Simulation summary

r²SCAN+rVV10 gives Mo(CO)6 adsorbed on a full inhibitor layer of isopropanol (bound by iPrOH → C3H7O* + ½ H2; 4.0 per nm²), less one molecule per cell, on clean (110) facet of W (1.48 nm² cell) (remark: it binds more strongly between the inhibitors) a shortest distance from the molecule's O to the surface's W of 2.39 Å, a height of the precursor's Mo above the undisturbed layer's top heavy atom of 2.0 Å and a net Bader charge of the adsorbed molecule of -0.25 e.